Relaxed structures from a DFT study of Fe at the Σ5 (310)[001] symmetric tilt grain boundary in fcc Cu

They can include metastable forms and reference structures, such as a clean host or a free molecule. Learned potentials proposed many of the starting structures, and made any amorphous part.

A periodic cell (Cu159Fe, net moment 3.2 μB), relaxed in r2SCAN with the first 24 atoms held:
160
Lattice="7.1513 5.6536 0 -7.1513 5.6536 0 0 0 23.2678" pbc="T T T"
Cu 0.894 0.896 0
Cu -4.469 4.713 0
Cu -0.894 4.713 0
Cu 2.682 4.714 0
Cu -2.682 6.549 0
Cu 0.894 6.549 0
Cu 4.47 6.549 0
Cu -0.894 10.367 0
Cu -2.681 3.13 1.147
Cu 0.894 3.131 1.147
Cu -2.682 8.784 1.147
Cu 0.894 8.784 1.147
Cu -0.894 1.404 1.563
Cu -4.469 7.059 1.563
Cu -0.894 7.058 1.563
Cu 2.682 7.058 1.563
Cu -0.894 1.404 21.704
Cu -4.469 7.059 21.704
Cu -0.894 7.058 21.704
Cu 2.682 7.058 21.704
Cu -2.681 3.13 22.12
Cu 0.894 3.131 22.12
Cu -2.682 8.784 22.12
Cu 0.894 8.784 22.12
Cu -6.257 5.358 2.098
Cu -2.681 5.357 2.099
Cu 0.894 5.357 2.099
Cu 4.469 5.357 2.098
Cu -4.469 3.697 2.705
Cu -0.893 3.697 2.705
Cu 2.681 3.697 2.706
Cu -0.893 9.351 2.705
Cu 0.894 1.957 3.289
Cu -2.681 7.611 3.29
Cu 0.894 7.61 3.29
Cu 4.47 7.61 3.289
Cu -4.468 5.935 3.828
Cu -0.894 5.935 3.828
Cu 2.682 5.935 3.827
Cu 6.259 5.935 3.827
Cu -2.681 4.243 4.39
Cu 0.893 4.244 4.39
Cu 4.47 4.244 4.387
Cu 0.896 9.898 4.389
Cu -0.892 2.546 4.971
Cu 2.684 2.545 4.97
Cu -0.891 8.199 4.972
Cu 2.684 8.199 4.971
Cu 0.896 0.846 5.536
Cu -2.68 6.5 5.537
Cu 0.894 6.499 5.537
Cu 4.47 6.5 5.537
Cu -4.465 4.812 6.092
Cu -0.893 4.813 6.093
Cu 2.685 4.813 6.089
Cu -0.892 10.466 6.089
Cu -2.68 3.113 6.66
Cu 0.895 3.114 6.656
Cu -2.679 8.767 6.655
Cu 0.897 8.767 6.656
Cu -0.892 1.414 7.236
Cu -4.464 7.07 7.237
Cu -0.892 7.069 7.241
Cu 2.685 7.067 7.238
Cu -6.253 5.377 7.796
Cu -2.678 5.379 7.804
Cu 0.894 5.378 7.8
Cu 4.472 5.374 7.8
Cu -4.464 3.699 8.34
Cu -0.891 3.699 8.34
Cu 2.686 3.704 8.335
Cu -0.888 9.356 8.337
Cu 0.898 1.961 8.917
Cu -2.675 7.623 8.927
Cu 0.897 7.615 8.921
Cu 4.473 7.611 8.925
Cu -4.462 5.958 9.527
Cu -0.895 5.96 9.544
Cu 2.685 5.953 9.529
Cu 6.262 5.951 9.521
Cu -2.674 4.246 10.065
Cu 0.898 4.253 10.054
Cu 4.475 4.258 10.075
Cu 0.906 9.918 10.061
Cu -0.884 2.514 10.484
Cu 2.681 2.534 10.481
Cu -0.874 8.203 10.486
Cu 2.68 8.177 10.486
Cu 0.916 0.952 11.632
Cu -0.877 4.733 11.631
Cu -4.458 4.758 11.632
Cu 2.675 4.767 11.632
Fe -2.665 6.621 11.64
Cu 0.884 6.599 11.631
Cu 4.467 6.602 11.632
Cu -0.878 10.439 11.632
Cu -0.882 2.514 12.782
Cu 2.681 2.539 12.786
Cu -0.871 8.207 12.783
Cu 2.679 8.177 12.782
Cu -2.673 4.243 13.198
Cu 0.898 4.255 13.21
Cu 4.476 4.259 13.189
Cu 0.908 9.919 13.203
Cu -4.46 5.959 13.737
Cu -0.898 5.96 13.719
Cu 2.685 5.951 13.737
Cu 6.264 5.95 13.745
Cu 0.9 1.962 14.349
Cu -2.674 7.627 14.338
Cu 0.898 7.615 14.345
Cu 4.474 7.61 14.339
Cu -4.464 3.7 14.925
Cu -0.891 3.7 14.925
Cu 2.686 3.705 14.932
Cu -0.887 9.358 14.931
Cu -6.25 5.378 15.469
Cu -2.677 5.379 15.46
Cu 0.894 5.379 15.465
Cu 4.474 5.375 15.465
Cu -0.891 1.414 16.029
Cu -4.464 7.07 16.029
Cu -0.892 7.068 16.024
Cu 2.686 7.067 16.027
Cu -2.678 3.113 16.606
Cu 0.897 3.115 16.61
Cu -2.678 8.768 16.611
Cu 0.898 8.767 16.61
Cu -4.465 4.813 17.174
Cu -0.893 4.813 17.173
Cu 2.684 4.814 17.178
Cu -0.892 10.467 17.178
Cu 0.898 0.846 17.729
Cu -2.679 6.5 17.727
Cu 0.896 6.5 17.728
Cu 4.472 6.5 17.729
Cu -0.892 2.546 18.296
Cu 2.684 2.546 18.296
Cu -0.891 8.199 18.294
Cu 2.684 8.199 18.295
Cu -2.68 4.244 18.876
Cu 0.894 4.245 18.877
Cu 4.471 4.245 18.88
Cu 0.896 9.899 18.877
Cu -4.468 5.935 19.439
Cu -0.893 5.935 19.439
Cu 2.683 5.935 19.44
Cu 6.259 5.935 19.44
Cu 0.895 1.957 19.977
Cu -2.68 7.612 19.976
Cu 0.895 7.611 19.976
Cu 4.471 7.611 19.977
Cu -4.469 3.697 20.562
Cu -0.894 3.697 20.563
Cu 2.682 3.697 20.562
Cu -0.893 9.35 20.562
Cu -6.256 5.358 21.168
Cu -2.681 5.358 21.167
Cu 0.895 5.358 21.168
Cu 4.471 5.358 21.168

A periodic cell (Cu159Fe, net moment 3.1 μB), relaxed in r2SCAN with the first 24 atoms held:
160
Lattice="7.1513 5.6536 0 -7.1513 5.6536 0 0 0 23.2678" pbc="T T T"
Cu 0.894 0.896 0
Cu -4.469 4.713 0
Cu -0.894 4.713 0
Cu 2.682 4.714 0
Cu -2.682 6.549 0
Cu 0.894 6.549 0
Cu 4.47 6.549 0
Cu -0.894 10.367 0
Cu -2.681 3.13 1.147
Cu 0.894 3.131 1.147
Cu -2.682 8.784 1.147
Cu 0.894 8.784 1.147
Cu -0.894 1.404 1.563
Cu -4.469 7.059 1.563
Cu -0.894 7.058 1.563
Cu 2.682 7.058 1.563
Cu -0.894 1.404 21.704
Cu -4.469 7.059 21.704
Cu -0.894 7.058 21.704
Cu 2.682 7.058 21.704
Cu -2.681 3.13 22.12
Cu 0.894 3.131 22.12
Cu -2.682 8.784 22.12
Cu 0.894 8.784 22.12
Cu -6.256 5.358 2.098
Cu -2.681 5.358 2.099
Cu 0.893 5.358 2.099
Cu 4.469 5.358 2.098
Cu -4.468 3.697 2.705
Cu -0.894 3.696 2.707
Cu 2.681 3.698 2.704
Cu -0.893 9.353 2.698
Cu 0.893 1.958 3.289
Cu -2.682 7.612 3.289
Cu 0.894 7.612 3.289
Cu 4.47 7.611 3.29
Cu -4.468 5.935 3.827
Cu -0.893 5.935 3.828
Cu 2.682 5.936 3.827
Cu 6.259 5.936 3.827
Cu -2.68 4.244 4.391
Cu 0.894 4.244 4.391
Cu 4.472 4.245 4.385
Cu 0.893 9.898 4.385
Cu -0.892 2.545 4.974
Cu 2.682 2.547 4.97
Cu -0.892 8.202 4.965
Cu 2.685 8.2 4.971
Cu 0.895 0.846 5.537
Cu -2.682 6.501 5.533
Cu 0.896 6.501 5.535
Cu 4.471 6.501 5.538
Cu -4.469 4.812 6.088
Cu -0.892 4.812 6.092
Cu 2.687 4.813 6.087
Cu -0.891 10.467 6.089
Cu -2.68 3.113 6.66
Cu 0.896 3.111 6.659
Cu -2.682 8.773 6.652
Cu 0.897 8.772 6.654
Cu -0.89 1.412 7.242
Cu -4.468 7.07 7.236
Cu -0.892 7.073 7.228
Cu 2.684 7.071 7.238
Cu -6.251 5.379 7.802
Cu -2.68 5.379 7.797
Cu 0.898 5.378 7.796
Cu 4.469 5.381 7.802
Cu -4.462 3.706 8.342
Cu -0.888 3.699 8.343
Cu 2.682 3.706 8.341
Cu -0.891 9.361 8.336
Cu 0.904 1.959 8.932
Cu -2.68 7.627 8.912
Cu 0.894 7.624 8.919
Cu 4.468 7.615 8.931
Cu -4.456 5.956 9.534
Cu 2.674 5.957 9.533
Cu 6.262 5.956 9.528
Fe -0.89 5.957 9.555
Cu -2.68 4.249 10.077
Cu 0.905 4.243 10.077
Cu 4.472 4.269 10.067
Cu 0.897 9.916 10.068
Cu -0.89 2.522 10.488
Cu 2.705 2.527 10.489
Cu -0.898 8.206 10.491
Cu 2.67 8.182 10.489
Cu 0.909 0.954 11.625
Cu -4.465 4.766 11.637
Cu 2.686 4.769 11.638
Cu -2.661 6.593 11.635
Cu 0.881 6.598 11.624
Cu 4.463 6.61 11.63
Cu -0.889 10.442 11.638
Cu -0.886 4.741 11.658
Cu -0.887 2.51 12.786
Cu 2.688 2.528 12.784
Cu -0.887 8.186 12.784
Cu 2.683 8.18 12.783
Cu -2.68 4.248 13.204
Cu 0.904 4.249 13.208
Cu 4.475 4.256 13.199
Cu 0.899 9.91 13.2
Cu -4.464 5.955 13.739
Cu -0.89 5.956 13.74
Cu 2.685 5.954 13.741
Cu 6.262 5.949 13.75
Cu 0.902 1.959 14.345
Cu -2.676 7.617 14.344
Cu 0.899 7.616 14.345
Cu 4.473 7.613 14.342
Cu -4.466 3.7 14.928
Cu -0.89 3.7 14.923
Cu 2.688 3.7 14.929
Cu -0.89 9.352 14.929
Cu -6.252 5.376 15.468
Cu -2.678 5.377 15.464
Cu 0.898 5.378 15.466
Cu 4.473 5.377 15.468
Cu -0.89 1.416 16.032
Cu -4.465 7.069 16.031
Cu -0.89 7.067 16.029
Cu 2.685 7.069 16.031
Cu -2.678 3.113 16.608
Cu 0.897 3.113 16.609
Cu -2.678 8.767 16.611
Cu 0.897 8.767 16.61
Cu -4.466 4.812 17.177
Cu -0.892 4.811 17.175
Cu 2.683 4.812 17.177
Cu -0.891 10.466 17.177
Cu 0.898 0.845 17.731
Cu -2.679 6.499 17.729
Cu 0.896 6.499 17.729
Cu 4.472 6.499 17.731
Cu -0.892 2.545 18.298
Cu 2.684 2.545 18.297
Cu -0.891 8.198 18.296
Cu 2.684 8.199 18.297
Cu -2.68 4.243 18.877
Cu 0.895 4.243 18.877
Cu 4.471 4.244 18.878
Cu 0.896 9.898 18.878
Cu -4.468 5.935 19.441
Cu -0.893 5.934 19.44
Cu 2.683 5.935 19.44
Cu 6.259 5.934 19.44
Cu 0.895 1.957 19.978
Cu -2.68 7.611 19.977
Cu 0.895 7.611 19.977
Cu 4.471 7.611 19.978
Cu -4.469 3.697 20.564
Cu -0.894 3.697 20.563
Cu 2.682 3.697 20.563
Cu -0.893 9.35 20.562
Cu -6.256 5.358 21.168
Cu -2.68 5.358 21.168
Cu 0.895 5.358 21.168
Cu 4.471 5.358 21.168

A periodic cell (Cu159Fe, net moment 3.1 μB), relaxed in r2SCAN with the first 24 atoms held:
160
Lattice="7.1513 5.6536 0 -7.1513 5.6536 0 0 0 23.2678" pbc="T T T"
Cu 0.894 0.896 0
Cu -4.469 4.713 0
Cu -0.894 4.713 0
Cu 2.682 4.714 0
Cu -2.682 6.549 0
Cu 0.894 6.549 0
Cu 4.47 6.549 0
Cu -0.894 10.367 0
Cu -2.681 3.13 1.147
Cu 0.894 3.131 1.147
Cu -2.682 8.784 1.147
Cu 0.894 8.784 1.147
Cu -0.894 1.404 1.563
Cu -4.469 7.059 1.563
Cu -0.894 7.058 1.563
Cu 2.682 7.058 1.563
Cu -0.894 1.404 21.704
Cu -4.469 7.059 21.704
Cu -0.894 7.058 21.704
Cu 2.682 7.058 21.704
Cu -2.681 3.13 22.12
Cu 0.894 3.131 22.12
Cu -2.682 8.784 22.12
Cu 0.894 8.784 22.12
Cu -6.256 5.358 2.098
Cu -2.68 5.357 2.099
Cu 0.894 5.357 2.099
Cu 4.469 5.357 2.098
Cu -4.468 3.697 2.704
Cu -0.892 3.697 2.706
Cu 2.682 3.696 2.705
Cu -0.893 9.35 2.704
Cu 0.894 1.956 3.288
Cu -2.68 7.61 3.29
Cu 0.894 7.61 3.29
Cu 4.472 7.609 3.288
Cu -4.467 5.934 3.827
Cu -0.892 5.933 3.829
Cu 2.683 5.933 3.827
Cu 6.259 5.934 3.822
Cu -2.68 4.243 4.39
Cu 0.896 4.24 4.391
Cu 4.471 4.243 4.387
Cu 0.896 9.897 4.387
Cu -0.892 2.54 4.971
Cu 2.684 2.543 4.969
Cu -0.891 8.198 4.971
Cu 2.688 8.197 4.966
Cu 0.899 0.848 5.535
Cu -2.679 6.498 5.538
Cu 0.898 6.494 5.535
Cu 4.469 6.5 5.537
Cu -4.465 4.812 6.09
Cu -0.89 4.804 6.09
Cu 2.685 4.809 6.092
Cu -0.891 10.472 6.083
Cu -2.681 3.112 6.659
Cu 0.898 3.109 6.66
Cu -2.677 8.769 6.655
Cu 0.899 8.765 6.65
Cu -0.893 1.412 7.241
Cu -4.461 7.071 7.24
Cu -0.886 7.058 7.236
Cu 2.682 7.07 7.239
Cu -6.253 5.379 7.799
Cu -2.681 5.375 7.802
Cu 0.903 5.37 7.801
Cu 4.464 5.383 7.805
Cu -4.469 3.7 8.341
Cu -0.891 3.699 8.34
Cu 2.689 3.697 8.346
Fe -0.893 9.346 8.354
Cu 0.894 1.959 8.928
Cu -2.681 7.608 8.934
Cu 0.903 7.604 8.93
Cu 4.471 7.621 8.927
Cu -4.477 5.949 9.533
Cu -0.888 5.948 9.527
Cu 2.692 5.951 9.537
Cu 6.253 5.96 9.539
Cu 4.467 4.245 10.086
Cu -2.68 4.259 10.069
Cu 0.898 4.253 10.065
Cu 0.895 9.897 10.073
Cu -0.894 2.538 10.49
Cu 2.68 2.523 10.492
Cu -0.892 8.155 10.509
Cu 2.688 8.182 10.49
Cu 0.894 0.952 11.638
Cu -4.464 4.77 11.637
Cu -0.888 4.775 11.634
Cu 2.673 4.768 11.641
Cu 0.901 6.608 11.649
Cu 4.472 6.603 11.641
Cu -0.887 10.416 11.634
Cu -2.684 6.603 11.657
Cu -0.89 2.532 12.784
Cu 2.681 2.535 12.786
Cu -0.889 8.193 12.799
Cu 2.69 8.191 12.785
Cu -2.674 4.26 13.202
Cu 0.893 4.258 13.208
Cu 4.47 4.261 13.198
Cu 0.901 9.914 13.203
Cu -4.467 5.96 13.738
Cu -0.891 5.962 13.735
Cu 2.685 5.961 13.738
Cu 6.259 5.957 13.734
Cu 0.896 1.966 14.344
Cu -2.681 7.622 14.342
Cu 0.902 7.621 14.343
Cu 4.475 7.62 14.344
Cu -4.464 3.707 14.93
Cu -0.892 3.706 14.929
Cu 2.683 3.707 14.93
Cu -0.891 9.364 14.932
Cu -6.254 5.382 15.466
Cu -2.678 5.383 15.466
Cu 0.896 5.384 15.467
Cu 4.472 5.382 15.465
Cu -0.892 1.418 16.028
Cu -4.467 7.073 16.029
Cu -0.891 7.074 16.028
Cu 2.686 7.073 16.029
Cu -2.679 3.118 16.611
Cu 0.896 3.117 16.611
Cu -2.68 8.771 16.609
Cu 0.897 8.771 16.609
Cu -4.467 4.817 17.177
Cu -0.892 4.817 17.177
Cu 2.683 4.817 17.177
Cu -0.892 10.471 17.177
Cu 0.896 0.849 17.729
Cu -2.68 6.503 17.729
Cu 0.896 6.503 17.729
Cu 4.472 6.502 17.729
Cu -0.892 2.548 18.297
Cu 2.683 2.548 18.297
Cu -0.893 8.202 18.297
Cu 2.683 8.202 18.297
Cu -2.681 4.247 18.879
Cu 0.895 4.247 18.878
Cu 4.47 4.246 18.877
Cu 0.895 9.9 18.877
Cu -4.469 5.937 19.441
Cu -0.893 5.937 19.439
Cu 2.683 5.937 19.44
Cu 6.258 5.937 19.44
Cu 0.895 1.959 19.977
Cu -2.681 7.612 19.977
Cu 0.895 7.612 19.977
Cu 4.47 7.613 19.977
Cu -4.47 3.698 20.564
Cu -0.894 3.698 20.562
Cu 2.682 3.698 20.563
Cu -0.894 9.352 20.563
Cu -6.257 5.359 21.168
Cu -2.68 5.359 21.168
Cu 0.895 5.359 21.168
Cu 4.471 5.359 21.167

A periodic cell (Cu159Fe, net moment 3.3 μB), relaxed in r2SCAN with the first 24 atoms held:
160
Lattice="7.1513 5.6536 0 -7.1513 5.6536 0 0 0 23.2678" pbc="T T T"
Cu 0.894 0.896 0
Cu -4.469 4.713 0
Cu -0.894 4.713 0
Cu 2.682 4.714 0
Cu -2.682 6.549 0
Cu 0.894 6.549 0
Cu 4.47 6.549 0
Cu -0.894 10.367 0
Cu -2.681 3.13 1.147
Cu 0.894 3.131 1.147
Cu -2.682 8.784 1.147
Cu 0.894 8.784 1.147
Cu -0.894 1.404 1.563
Cu -4.469 7.059 1.563
Cu -0.894 7.058 1.563
Cu 2.682 7.058 1.563
Cu -0.894 1.404 21.704
Cu -4.469 7.059 21.704
Cu -0.894 7.058 21.704
Cu 2.682 7.058 21.704
Cu -2.681 3.13 22.12
Cu 0.894 3.131 22.12
Cu -2.682 8.784 22.12
Cu 0.894 8.784 22.12
Cu -6.257 5.358 2.098
Cu -2.682 5.358 2.099
Cu 0.894 5.358 2.099
Cu 4.47 5.357 2.094
Cu -4.468 3.698 2.704
Cu -0.894 3.698 2.705
Cu 2.682 3.698 2.704
Cu -0.893 9.351 2.704
Cu 0.894 1.956 3.289
Cu -2.681 7.611 3.289
Cu 0.895 7.611 3.289
Cu 4.471 7.611 3.29
Cu -4.468 5.936 3.828
Cu -0.892 5.936 3.828
Cu 2.686 5.935 3.825
Cu 6.257 5.934 3.826
Cu -2.68 4.245 4.391
Cu 0.895 4.245 4.388
Cu 4.471 4.244 4.385
Cu 0.896 9.898 4.388
Cu -0.893 2.545 4.97
Cu 2.682 2.546 4.968
Cu -0.89 8.2 4.969
Cu 2.686 8.201 4.971
Cu 0.892 0.845 5.534
Cu -2.68 6.502 5.537
Cu 0.901 6.5 5.533
Cu 4.471 6.497 5.537
Cu -4.465 4.815 6.091
Cu -0.89 4.813 6.089
Cu 2.684 4.814 6.091
Cu -0.891 10.467 6.092
Cu -2.678 3.112 6.658
Cu 0.892 3.115 6.654
Cu -2.68 8.77 6.654
Cu 0.9 8.77 6.654
Cu -0.894 1.414 7.24
Cu -4.469 7.073 7.236
Cu -0.887 7.071 7.233
Cu 2.689 7.07 7.24
Cu -6.253 5.381 7.799
Cu -2.675 5.381 7.802
Cu 0.897 5.381 7.798
Cu 4.472 5.375 7.807
Cu -4.463 3.707 8.341
Cu -0.889 3.704 8.341
Cu 2.679 3.703 8.343
Cu -0.886 9.353 8.343
Cu 0.889 1.964 8.919
Cu 0.907 7.62 8.918
Cu 4.473 7.619 8.928
Fe -2.677 7.617 8.957
Cu -4.481 5.959 9.538
Cu -0.868 5.956 9.539
Cu 2.686 5.958 9.536
Cu 6.259 5.955 9.534
Cu 4.472 4.249 10.079
Cu -2.676 4.267 10.067
Cu 0.899 4.258 10.068
Cu 0.897 9.914 10.068
Cu -0.889 2.53 10.488
Cu 2.652 2.533 10.505
Cu -0.855 8.184 10.506
Cu 2.686 8.187 10.488
Cu -4.465 4.763 11.637
Cu -0.887 4.763 11.638
Cu 2.687 4.765 11.638
Cu -2.678 6.609 11.614
Cu 4.473 6.605 11.63
Cu -0.89 10.417 11.637
Cu 0.89 0.942 11.652
Cu 0.907 6.598 11.654
Cu -0.889 2.528 12.784
Cu 2.698 2.525 12.795
Cu -0.898 8.18 12.796
Cu 2.688 8.182 12.783
Cu 0.901 4.25 13.199
Cu -2.676 4.251 13.2
Cu 4.475 4.256 13.204
Cu 0.898 9.904 13.198
Cu -4.464 5.949 13.742
Cu -0.891 5.949 13.742
Cu 2.686 5.954 13.739
Cu 6.261 5.953 13.739
Cu 0.901 1.959 14.34
Cu 0.898 7.613 14.341
Cu 4.475 7.615 14.343
Cu -2.676 7.613 14.356
Cu -4.466 3.699 14.929
Cu -0.888 3.699 14.929
Cu 2.686 3.702 14.932
Cu -0.89 9.356 14.933
Cu -6.253 5.375 15.466
Cu -2.677 5.374 15.467
Cu 0.899 5.376 15.466
Cu 4.474 5.377 15.468
Cu -0.889 1.413 16.027
Cu -4.467 7.067 16.032
Cu -0.888 7.067 16.031
Cu 2.686 7.067 16.028
Cu -2.678 3.112 16.61
Cu 0.897 3.112 16.609
Cu -2.679 8.768 16.614
Cu 0.898 8.766 16.609
Cu -4.467 4.812 17.177
Cu -0.892 4.812 17.177
Cu 2.684 4.812 17.179
Cu -0.891 10.466 17.18
Cu 0.896 0.844 17.73
Cu -2.679 6.498 17.729
Cu 0.898 6.498 17.729
Cu 4.473 6.499 17.73
Cu -0.892 2.544 18.296
Cu 2.683 2.545 18.298
Cu -0.891 8.198 18.297
Cu 2.684 8.198 18.296
Cu -2.68 4.243 18.878
Cu 0.895 4.243 18.878
Cu 4.472 4.244 18.881
Cu 0.897 9.897 18.878
Cu -4.468 5.934 19.441
Cu -0.893 5.934 19.44
Cu 2.683 5.934 19.441
Cu 6.259 5.934 19.442
Cu 0.895 1.956 19.977
Cu -2.68 7.61 19.977
Cu 0.895 7.61 19.977
Cu 4.471 7.61 19.978
Cu -4.469 3.696 20.563
Cu -0.894 3.696 20.563
Cu 2.681 3.697 20.564
Cu -0.893 9.351 20.564
Cu -6.255 5.358 21.168
Cu -2.681 5.358 21.168
Cu 0.894 5.358 21.168
Cu 4.471 5.357 21.17

A periodic cell (Cu159Fe, net moment 3.2 μB), relaxed in r2SCAN with the first 24 atoms held:
160
Lattice="7.1513 5.6536 0 -7.1513 5.6536 0 0 0 23.2678" pbc="T T T"
Cu 0.894 0.896 0
Cu -4.469 4.713 0
Cu -0.894 4.713 0
Cu 2.682 4.714 0
Cu -2.682 6.549 0
Cu 0.894 6.549 0
Cu 4.47 6.549 0
Cu -0.894 10.367 0
Cu -2.681 3.13 1.147
Cu 0.894 3.131 1.147
Cu -2.682 8.784 1.147
Cu 0.894 8.784 1.147
Cu -0.894 1.404 1.563
Cu -4.469 7.059 1.563
Cu -0.894 7.058 1.563
Cu 2.682 7.058 1.563
Cu -0.894 1.404 21.704
Cu -4.469 7.059 21.704
Cu -0.894 7.058 21.704
Cu 2.682 7.058 21.704
Cu -2.681 3.13 22.12
Cu 0.894 3.131 22.12
Cu -2.682 8.784 22.12
Cu 0.894 8.784 22.12
Cu -6.256 5.357 2.098
Cu -2.681 5.357 2.098
Cu 0.895 5.357 2.099
Cu 4.47 5.357 2.099
Cu -4.468 3.695 2.705
Cu -0.893 3.696 2.705
Cu 2.683 3.696 2.705
Cu -0.893 9.349 2.705
Cu 0.896 1.955 3.289
Cu -2.68 7.608 3.289
Cu 0.895 7.609 3.289
Cu 4.471 7.609 3.285
Cu -4.467 5.933 3.827
Cu -0.891 5.932 3.828
Cu 2.683 5.932 3.827
Cu 6.26 5.933 3.827
Cu -2.679 4.241 4.389
Cu 0.897 4.24 4.389
Cu 4.472 4.239 4.389
Cu 0.896 9.895 4.388
Cu -0.891 2.542 4.968
Cu 2.686 2.542 4.971
Cu -0.891 8.195 4.97
Cu 2.687 8.195 4.968
Cu 0.897 0.842 5.536
Cu -2.678 6.495 5.537
Cu 0.897 6.495 5.535
Cu 4.473 6.495 5.53
Cu -4.464 4.809 6.09
Cu -0.889 4.806 6.091
Cu 2.687 4.807 6.09
Cu -0.89 10.461 6.089
Cu -2.679 3.104 6.655
Cu 0.898 3.108 6.655
Cu -2.677 8.76 6.66
Cu 0.901 8.762 6.651
Cu -0.891 1.411 7.234
Cu -4.462 7.063 7.238
Cu -0.889 7.061 7.236
Cu 2.689 7.063 7.236
Cu -6.252 5.371 7.795
Cu -2.675 5.366 7.798
Cu 0.9 5.37 7.798
Cu 4.474 5.374 7.799
Cu -4.462 3.696 8.339
Cu -0.892 3.691 8.339
Cu 2.695 3.697 8.343
Cu -0.89 9.349 8.336
Cu 0.898 1.956 8.914
Cu -2.673 7.6 8.933
Cu 0.903 7.614 8.911
Cu 4.471 7.607 8.931
Cu -4.465 5.948 9.524
Cu -0.883 5.944 9.525
Cu 6.262 5.948 9.523
Cu 2.679 5.956 9.536
Cu -2.675 4.249 10.068
Cu 0.893 4.245 10.056
Fe 4.465 4.234 10.119
Cu 0.902 9.908 10.06
Cu -0.885 2.517 10.488
Cu 2.664 2.511 10.492
Cu -0.864 8.167 10.483
Cu 2.679 8.184 10.489
Cu -4.465 4.77 11.631
Cu -0.884 4.763 11.63
Cu -2.674 6.612 11.627
Cu 0.886 6.614 11.649
Cu 4.466 6.595 11.636
Cu -0.865 10.432 11.646
Cu 0.899 0.95 11.654
Cu 2.641 4.779 11.65
Cu -0.894 2.532 12.784
Cu 2.688 2.546 12.784
Cu -0.896 8.201 12.778
Cu 2.688 8.19 12.785
Cu -2.677 4.261 13.194
Cu 0.882 4.257 13.223
Cu 4.469 4.276 13.186
Cu 0.91 9.916 13.213
Cu -4.461 5.966 13.731
Cu -0.896 5.966 13.73
Cu 2.677 5.963 13.746
Cu 6.264 5.961 13.746
Cu 0.9 1.967 14.341
Cu -2.677 7.63 14.341
Cu 0.894 7.624 14.339
Cu 4.472 7.622 14.345
Cu -4.462 3.708 14.931
Cu -0.899 3.706 14.932
Cu 2.685 3.71 14.93
Cu -0.893 9.363 14.926
Cu -6.251 5.383 15.468
Cu -2.679 5.387 15.461
Cu 0.892 5.386 15.47
Cu 4.471 5.383 15.466
Cu -0.891 1.42 16.03
Cu -4.466 7.076 16.026
Cu -0.893 7.076 16.026
Cu 2.683 7.075 16.03
Cu -2.68 3.119 16.613
Cu 0.895 3.119 16.609
Cu -2.679 8.774 16.609
Cu 0.896 8.773 16.608
Cu -4.466 4.819 17.176
Cu -0.895 4.819 17.177
Cu 2.682 4.818 17.177
Cu -0.892 10.471 17.177
Cu 0.897 0.851 17.728
Cu -2.68 6.505 17.728
Cu 0.894 6.505 17.73
Cu 4.471 6.504 17.73
Cu -0.893 2.55 18.298
Cu 2.683 2.55 18.295
Cu -0.893 8.203 18.296
Cu 2.682 8.203 18.298
Cu -2.681 4.248 18.879
Cu 0.893 4.248 18.877
Cu 4.47 4.247 18.877
Cu 0.896 9.901 18.877
Cu -4.469 5.938 19.44
Cu -0.894 5.938 19.44
Cu 2.682 5.938 19.439
Cu 6.258 5.938 19.439
Cu 0.895 1.96 19.977
Cu -2.681 7.613 19.977
Cu 0.894 7.613 19.977
Cu 4.471 7.613 19.978
Cu -4.47 3.699 20.565
Cu -0.894 3.699 20.564
Cu 2.681 3.699 20.563
Cu -0.894 9.352 20.563
Cu -6.257 5.359 21.168
Cu -2.681 5.359 21.169
Cu 0.895 5.359 21.168
Cu 4.47 5.359 21.167
